Si [Fd-3m, No. 227], substitutional Ir on the Si site at a perfect screw dislocation, Burgers vector 1/2⟨110⟩, line along ⟨110⟩, core structure: glide set, reconstructed with a double period, one defect per 15.4 Å of line
functional: HSE06 on r2SCAN geometries
remark: the same calculation in r2SCAN missed its lab check
binding energy to the dislocation (positive if they attract, Fermi level 0.22 eV above the valence band): 0.32 eV
binding energy to the dislocation (positive if they attract, Fermi level 0.95 eV above the valence band): 1.36 eV

GaN [P6_3mc, No. 186], V_Ga at the perfect basal screw dislocation, Burgers vector 1/3⟨11-20⟩, line along ⟨11-20⟩, core structure: shuffle set, in the middle of a six-membered ring, one defect per 12.7 Å of line
functional: r²SCAN
remark: this method missed its lab check in Si; the core shifts or is rebuilt, so it depends on the defects' spacing
binding energy to the dislocation (positive if they attract, charge -3): 2.05 eV

Ge [Fd-3m], Pt on Ge's site at the 30° Shockley partial, Burgers vector 1/6⟨112⟩, line along ⟨110⟩, glide plane (111), core structure: glide set, with its core atoms paired along the line, one defect per 16.1 Å of line
functional: r²SCAN
remark: this method missed its lab check in Si
binding energy to the dislocation (positive if they attract, Fermi level 0.09 eV above the valence band): 0.92 eV
binding energy to the dislocation (positive if they attract, Fermi level 0.23 eV above the valence band): 0.98 eV

Pt [Fm-3m, No. 225], Cu solute substituting for Pt at the 60° dislocation with Burgers vector 1/2⟨110⟩, Burgers vector b = 1/2⟨110⟩, ξ = ⟨110⟩, glide on (111), linear defect density of 1 per 8.3 Å
functional: RPBE on PBEsol geometries
remark: the same calculation in r2SCAN missed its lab check in other metals
binding energy to the dislocation (positive if they attract): 0.02 eV

AlN [P63mc], Ti on Al's site at the threading mixed (a+c) dislocation, Burgers vector 1/3⟨11-23⟩, line along [0001], glide plane (1-100), lowest core structure found, one defect per 10.0 Å of line
functional: dielectric-dependent r2SCAN hybrid on r2SCAN geometries
remark: the same calculation in r2SCAN missed its lab check in Si; may not be converged with the cell's size
binding energy to the dislocation (positive if they attract, charge +1): 1.00 eV

C [Fd-3m, No. 227], C-site W impurity at the 90-degree Shockley partial dislocation, Burgers vector 1/6⟨112⟩, line along ⟨110⟩, glide plane (111), core structure: glide set, with the double-period reconstruction, one defect per 10.1 Å of line
functional: dielectric-dependent r2SCAN hybrid on r2SCAN geometries
remark: the same calculation in r2SCAN missed its lab check in Si
binding energy to the dislocation (positive if they attract, charge 0): 5.69 eV

SiC [F-43m, No. 216], Nb substituting for Si at the C core of the Lomer edge dislocation, Burgers vector 1/2⟨110⟩, line along ⟨110⟩, glide plane (001), core structure: 5/7 ring, one defect per 12.3 Å of line
functional: HSE06 on r2SCAN geometries
remark: the same calculation in r2SCAN missed its lab check in Si; the crystal between the cell's cores is strongly sheared
binding energy to the dislocation (positive if they attract, Fermi level 0.34 eV above the valence band): 1.33 eV
binding energy to the dislocation (positive if they attract, Fermi level 2.18 eV above the valence band): 2.05 eV

CdTe [F-43m, No. 216], Cu interstitial at the perfect screw dislocation, Burgers vector 1/2⟨110⟩, line along ⟨110⟩, core structure: shuffle set, in the middle of a six-membered ring, one defect per 18.5 Å of line
functional: r²SCAN
remark: this method missed its lab check in Si; the core shifts or is rebuilt, so it depends on the defects' spacing
binding energy to the dislocation (positive if they attract, charge +1): 0.53 eV